one Ir dopant at a first-layer W lattice site of the W(100) slab by rev-vdW-DF2 => height of Ir relative to the top atomic plane of the clean surface -0.12 Å, off-center displacement of Ir 0.26 Å, d_min(Ir–W) 2.63 Å, partial charge on Ir from Bader analysis -0.99 e, greatest distance moved by a host atom 0.17 Å